First-principles data

ωB97M-V//r²SCAN+rVV10 predicts that the reaction Cl* + Hf(MeCp)2Me(OMe) → Me* + Hf(MeCp)2Cl(OMe) (Hf(MeCp)2Me(OMe) = methoxo(methyl)bis(methylcyclopentadienyl)hafnium) on surface-chlorinated (-111)-oriented monoclinic HfO2 carrying 2.3 terminally bound and 6.9 bridge-bonded Cl per nm² (supercell area of 1.31 nm²) (remark: not checked against measurements; includes the strain of a crowded layer) has a reaction energy before product desorption, relative to the separated reactants of -0.69 eV, an overall reaction energy, separated reactants to separated products of 0.11 eV and a by-product desorption energy of 0.80 eV.
optB88-vdW//r²SCAN+rVV10 gives H2 adsorbed on a full inhibitor layer of butyl(dimethylamino)dimethylsilane (bound by SiMe2(nBu)(NMe2) + H* → SiC6H15* + C2H7N; 2.1 per nm²) on a-SiO2 with a surface OH coverage of 4.1 per nm² (supercell area of 1.45 nm²) (remark: r2SCAN+rVV10 missed its lab check on layers' densities and losses; one patch of a glass that a learned potential made; the slab has a lower form) an adsorption energy for molecular (undissociated) adsorption, negative if favorable of -0.07 eV.
r²SCAN+rVV10 gives the reaction RuCpEt(CO)2 → Ru(C5H5)Et(CO)* + CO* (RuCpEt(CO)2 = dicarbonyl(cyclopentadienyl)(ethyl)ruthenium) at a full inhibitor layer of acetic acid (bound by AcOH → C2H3O2* + ½ H2; 5.6 per nm²), less one molecule per cell, on bare TiN(100) surface (supercell area of 1.78 nm²) a TS bond length of the reacting Ru–C pair of 2.87 Å and a TS bond length of the reacting C–Ti pair of 2.13 Å.
rev-vdW-DF2//r²SCAN+rVV10 gives the reaction Al(iBu)3 → Al(iBu)2* + iBu* (Al(iBu)3 = triisobutylaluminium) at a full inhibitor layer of (dimethylamino)trimethylsilane (bound by SiMe3(NMe2) → SiC5H14N* + ½ H2; 2.0 per nm²), less one molecule per cell, on bare W(110) slab (supercell area of 1.48 nm²) (remark: not checked against measurements; from a constrained structure, not a true saddle) a transition-state energy relative to the separated reactants of -1.65 eV and a transition-state destabilization by the inhibitor (positive if raised), inhibited minus uninhibited surface at their respective best sites of 0.94 eV.